Q: What does r2SCAN+rVV10//rev-vdW-DF2 give for CN-covered Ru(10-15) (1.35 nm² cell) (remark: the surface itself rearranges; a forced packing, past saturation)?
A: The mean formation energy per adsorbate (17.7 per nm², against CH4(g), NH3(g) and H2(g)) is 3.28 eV.

Q: What does optB88-vdW//rev-vdW-DF2 give for an adlayer of EtCp on Mo(110) (1.12 nm² cell) (remark: not checked against measurements)?
A: The mean formation energy per adsorbate (0.9 per nm², against CH4(g) and H2(g)) is 4.62 eV, the mean formation energy per adsorbate (1.8 per nm², against CH4(g) and H2(g)) is 4.69 eV, the mean formation energy per adsorbate (2.7 per nm², against CH4(g) and H2(g)) is 4.75 eV and the mean formation energy per adsorbate (3.6 per nm², against CH4(g) and H2(g)) is 5.09 eV.

Task: estimate the RPBE//rev-vdW-DF2 result for the OH(ads) layer on C49-TiSi2(021) (Si-term., a < c < b) (1.36 nm² cell) (remark: not checked against measurements; the surface itself rearranges).
Answer: mean formation energy per adsorbate (9.6 per nm², against H2O(g) and H2(g)) -0.70 eV, mean formation energy per adsorbate (11.1 per nm², against H2O(g) and H2(g)) -0.70 eV and mean formation energy per adsorbate (17.7 per nm², against H2O(g) and H2(g)) -0.58 eV

Task: estimate the rev-vdW-DF2 result for CHC adlayer on the Al-terminated Al3Ta (110) facet (1.4 nm² cell) (remark: not checked against measurements; the surface itself rearranges; at best metastable in rev-vdW-DF2).
Answer: mean formation energy per adsorbate (11.5 per nm², against CH4(g) and H2(g)) 3.66 eV

Q: What does RPBE//rev-vdW-DF2 give for an adlayer of atomic Br on Mo/Si-terminated tetragonal MoSi2(110) (1.25 nm² cell) (remark: not checked against measurements; the surface itself rearranges)?
A: The mean formation energy per adsorbate (8.8 per nm², against Br2(g)) is -1.00 eV, the mean formation energy per adsorbate (9.6 per nm², against Br2(g)) is -0.92 eV and the mean formation energy per adsorbate (10.4 per nm², against Br2(g)) is -0.74 eV.

Task: estimate the optB88-vdW//rev-vdW-DF2 result for N-covered NiSi(111) surface with Ni/Si termination (atomic N adlayer) (1.16 nm² cell) (remark: not checked against measurements; the surface itself rearranges).
Answer: mean formation energy per adsorbate (5.2 per nm², against N2(g)) -0.71 eV, mean formation energy per adsorbate (10.4 per nm², against N2(g)) -0.72 eV and mean formation energy per adsorbate (15.5 per nm², against N2(g)) -0.50 eV

Q: What does RPBE//rev-vdW-DF2 give for an adlayer of iPr-amd on Co/Si-terminated CoSi2(110) (1.62 nm² cell, iPr-amd: N,N'-diisopropylacetamidinate) (remark: not checked against measurements; a forced packing, past saturation)?
A: The mean formation energy per adsorbate (2.5 per nm², against CH4(g), NH3(g) and H2(g)) is 10.73 eV.

Q: What does rev-vdW-DF2 give for Co adatoms on Co(0001) (0.85 nm² cell) (remark: not checked against measurements)?
A: The mean formation energy per adsorbate (1.2 per nm², against Co(s)) is 1.03 eV and the mean formation energy per adsorbate (18.8 per nm², against Co(s)) is 0.02 eV.

Q: What does RPBE//rev-vdW-DF2 give for atomic I adlayer on Rh(111) (1.01 nm² cell)?
A: The mean formation energy per adsorbate (7.0 per nm², against I2(g)) is -1.14 eV, the mean formation energy per adsorbate (7.9 per nm², against I2(g)) is -0.91 eV and the mean formation energy per adsorbate (8.9 per nm², against I2(g)) is -0.62 eV.

Q: What does RPBE//rev-vdW-DF2 give for an adlayer of acac on Si-terminated PtSi(011) (axes b < a < c) (1.58 nm² cell, acac: acetylacetonate) (remark: not checked against measurements; the surface itself rearranges; a forced packing, past saturation)?
A: The mean formation energy per adsorbate (5.1 per nm², against CH4(g), H2O(g) and H2(g)) is 6.75 eV.

Task: estimate the rev-vdW-DF2 result for an adlayer of C2H5 on Ir(111) (1.03 nm² cell).
Answer: mean formation energy per adsorbate (1.0 per nm², against CH4(g) and H2(g)) 0.78 eV, mean formation energy per adsorbate (1.9 per nm², against CH4(g) and H2(g)) 0.78 eV, mean formation energy per adsorbate (2.9 per nm², against CH4(g) and H2(g)) 0.77 eV, mean formation energy per adsorbate (3.9 per nm², against CH4(g) and H2(g)) 0.77 eV, mean formation energy per adsorbate (4.8 per nm², against CH4(g) and H2(g)) 0.85 eV and mean formation energy per adsorbate (5.8 per nm², against CH4(g) and H2(g)) 0.94 eV

Task: estimate the RPBE//rev-vdW-DF2 result for an adlayer of Cp on Al-terminated θ-CuAl2(001) (1.83 nm² cell) (remark: not checked against measurements).
Answer: mean formation energy per adsorbate (0.5 per nm², against CH4(g) and H2(g)) 6.25 eV, mean formation energy per adsorbate (1.1 per nm², against CH4(g) and H2(g)) 6.44 eV, mean formation energy per adsorbate (1.6 per nm², against CH4(g) and H2(g)) 6.45 eV, mean formation energy per adsorbate (2.2 per nm², against CH4(g) and H2(g)) 6.42 eV, mean formation energy per adsorbate (2.7 per nm², against CH4(g) and H2(g)) 6.48 eV and mean formation energy per adsorbate (3.8 per nm², against CH4(g) and H2(g)) 6.94 eV

Q: What does rev-vdW-DF2 give for NH2 adlayer on the Al-terminated RuAl (100) facet (1.07 nm² cell) (remark: not checked against measurements)?
A: The mean formation energy per adsorbate (0.9 per nm², against NH3(g) and H2(g)) is -1.09 eV, the mean formation energy per adsorbate (3.7 per nm², against NH3(g) and H2(g)) is -1.03 eV, the mean formation energy per adsorbate (5.6 per nm², against NH3(g) and H2(g)) is -0.97 eV, the mean formation energy per adsorbate (7.4 per nm², against NH3(g) and H2(g)) is -0.92 eV, the mean formation energy per adsorbate (12.1 per nm², against NH3(g) and H2(g)) is -0.55 eV and the mean formation energy per adsorbate (14.9 per nm², against NH3(g) and H2(g)) is -0.15 eV.

Q: What does rev-vdW-DF2 give for atomic F adsorbed on Si-terminated RhSi(011) (MnP structure type, axes b < a < c) (1.58 nm² cell) (remark: not checked against measurements)?
A: The mean formation energy per adsorbate (0.6 per nm², against F2(g)) is -4.31 eV, the mean formation energy per adsorbate (2.5 per nm², against F2(g)) is -4.29 eV and the mean formation energy per adsorbate (5.1 per nm², against F2(g)) is -4.21 eV.

Task: estimate the RPBE//rev-vdW-DF2 result for the Cp-covered TaSi2(10-12) surface terminated by Si (1.53 nm² cell) (remark: not checked against measurements).
Answer: mean formation energy per adsorbate (4.6 per nm², against CH4(g) and H2(g)) 7.39 eV, mean formation energy per adsorbate (5.2 per nm², against CH4(g) and H2(g)) 7.62 eV and mean formation energy per adsorbate (5.9 per nm², against CH4(g) and H2(g)) 7.94 eV

Task: estimate the RPBE//rev-vdW-DF2 result for adsorbed SiH3 on Si-terminated IrSi(011), with lattice axes ordered b < a < c (1.57 nm² cell) (remark: not checked against measurements; at best metastable in rev-vdW-DF2).
Answer: mean formation energy per adsorbate (0.6 per nm², against SiH4(g) and H2(g)) -0.91 eV, mean formation energy per adsorbate (5.7 per nm², against SiH4(g) and H2(g)) -0.52 eV and mean formation energy per adsorbate (6.4 per nm², against SiH4(g) and H2(g)) -0.40 eV